Simulation summary

At the r²SCAN level, zircon-type CrErO4 (bands: r2scan) shows an energy width W of the d bands nearest the Fermi level of 1.06 eV, a largest hopping integral in the frontier d bands of 0.085 eV and a spread of the on-site energies of the frontier d orbitals of 0.04 eV. According to r²SCAN, hexagonal Y-Pt-Au compound YPt2Au3 [P6/mmm] has a net magnetic moment μ of 0.00 μB/atom. According to G₀W₀@HSE06, BaSn2P2 [R-3m] (start: HSE06) has a min. Eg^dir (G0W0, HSE06 start) of 0.30 eV and a G0W0 offset of the lowest direct gap above the band gap (HSE06 starting point) of 0.00 eV. At the HSE level, orthorhombic strontium tantalum oxide (SrTa2O6) [Pnma] shows a net magnetic moment μ of 0.00 μB/atom. According to r²SCAN+rVV10, triclinic SnAsS [P-1] has an E_form of -0.20 eV per atom. According to r²SCAN, monoclinic NbKAs2O8 [P21/c] has a mass per unit volume of 3.48 g cm⁻³, an energy relative to the most stable decomposition products of 9 meV per atom and an atomization energy per atom of 4.90 eV per atom. At the r²SCAN level, rhombohedral Mg-Zn-Al compound Mg2ZnAl3 [R-3m] shows a plasma energy ħω_p (r2SCAN) of 8.60 eV, an electrical resistivity of a square nanowire 8 nm wide at 300 K (r2SCAN) of 15.7 μΩ-cm, an electrical resistivity due to phonon scattering at 77 K, calculated with Ziman's formula and the r2SCAN functional of 1.25 μΩ-cm, a τ_Drude (300 K, r2SCAN) of 7.6 fs, a temperature coefficient of the phonon-limited resistivity at 300 K of 0.372 % per K and a ρ_max/ρ_min over crystal directions in r2SCAN of 1.38. According to r²SCAN, the (101) surface of Fe5B3 [I4/mcm] has a surface formation energy of 2.80 J m⁻². According to perturbation theory (r²SCAN), orthorhombic potassium copper sulfide (KCuS) [Pnma] has an optical dielectric constant (AMSET input) of 3.7. According to r²SCAN+rVV10, a rhombohedral In3CdSb3Te(11-20) slab [R3m] has a surface formation energy of 0.48 J m⁻². According to TASK, tetragonal In4AsP3 [I-42m] has a computed energy gap of 1.54 eV. According to Boltzmann equation in r²SCAN, with Cu's mass set to 107.9, tetragonal copper magnesium tin sulfide (Cu2MgSnS4) [P-42m] (temperature: 300, mass of: Cu, mass: 107.9) has a directionally averaged κL at 300 K from the r2SCAN phonon BTE with one element's mass altered of 4.25 W m-1 K-1, a phonon thermal conductivity κph in the highest-κ direction at 300 K, from the Boltzmann equation with r2SCAN and a modified mass for one element of 4.50 W m-1 K-1, a κ_lat along the lowest-conductivity axis (T = 300 K, BTE, r²SCAN, mass of one atomic species changed) of 3.74 W m-1 K-1, a κL,max/κL,min at 300 K (r²SCAN, BTE, mass of one element modified) of 1.20, an isotopically pure average lattice thermal conductivity at 300 K (r2SCAN, BTE, one element's mass changed) of 4.30 W m-1 K-1 and a mean fractional linewidth ⟨Γ/ω⟩ at T = 300 K from the phonon BTE (r2SCAN, one element assigned a different mass) of 2.66 %. According to r²SCAN, tetragonal Ta-Fe-Pt compound TaFePt6 [P4/mmm] has an average volume per atom of 15.2 Å^3/atom. According to PBEsol, from the optical spectrum, AuBe5-type Cu5Zr (wavelength: 633, thickness: 10) has a Drude plasma frequency of 3.92 eV. At the r²SCAN level, orthorhombic Nb-Bi compound Nb5Bi [Cmmm] shows an ωp,mid/ωp,max (principal values) of 0.78, a solar absorptivity of a planar surface of 39 %, a visible light transmission (VLT) at 10 nm film thickness of 19 %, a −ε′/ε″ (633 nm) of 0.06, a spectral reflectance at 633 nm of 60 % and a reflectance difference between polarizations at 633 nm of 4 points. According to r²SCAN, a (011)-oriented surface of monoclinic strontium molybdenum oxide (SrMo5O8) [P21/c] has an E_vac − E_VBM of 3.26 eV. At the r²SCAN level, orthorhombic cadmium beryllium oxide (Cd3BeO4) [Pmn21] shows a lattice thermal conductivity along the a axis at 300 K from the Boltzmann transport equation with r2SCAN of 4.83 W m-1 K-1, a b-axis lattice thermal conductivity at 300 K from the Boltzmann transport equation with r2SCAN of 3.84 W m-1 K-1, a κL along c at 300 K (r2SCAN-BTE) of 5.69 W m-1 K-1, a thermal-conductivity-weighted median phonon mean free path at 300 K from r2SCAN BTE calculations of 32.5 nm, a mean κ_lat at 300 K with no phonon–isotope scattering (r2SCAN phonon BTE) of 4.87 W m-1 K-1 and a four-phonon scattering rate of heat-carrying phonons normalized to their total rate at 300 K (Boltzmann equation, r2SCAN functional) of 12.2 %. According to r²SCAN+D4, orthorhombic lanthanum sulfide (LaS5) [Cmcm] has a mass per unit volume of 3.36 g cm⁻³, an energy relative to the most stable decomposition products of 438 meV per atom and a DOS(EF) of 0.49 per eV per atom. According to r²SCAN+rVV10, tetragonal Al2SbAs [I-42d] has a compression modulus of 66 GPa. At the an optimally tuned hybrid with spin-orbit coupling level, monoclinic strontium gallium arsenide (SrGa2As2) [P2/m] shows a computed energy gap of 0.81 eV. At the an optimally tuned hybrid (PBE-based, with a spin-orbit correction) level, tetragonal TaTi2La2RbO10 [P4mm] shows an offset of the lowest direct gap above the band gap, calculated with the optimally tuned hybrid of 0.04 eV. According to strained cells' levels (r²SCAN, without spin-orbit coupling), triclinic Mo2Bi3AsO12 [P1] has a deformation potential constant E1 for electrons of 3.0 eV. At the Boltzmann equation in r²SCAN+U level, orthorhombic magnesium vanadium oxide (MgVO3) [Cmcm] (remark: without scattering by spins) shows a κ_lat anisotropy ratio (max/min) at 300 K from BTE calculations using r2SCAN with a Hubbard U correction of 1.46, a lattice thermal conductivity along the least conductive direction at 300 K (BTE, r2SCAN+U) of 10.12 W m-1 K-1 and an isotropically averaged lattice contribution to the thermal conductivity at 300 K (DFT+U, r2SCAN functional) of 13.0 W m-1 K-1. At the Boltzmann equation in r²SCAN+U level, monoclinic Cu2Al6O17B4 [Cm] shows an off-diagonal share of the phonon thermal conductivity at 300 K in an r2SCAN+U BTE calculation of 13.48 % and a mean relative phonon linewidth at 300 K (BTE, r2SCAN+U) of 2.11 %.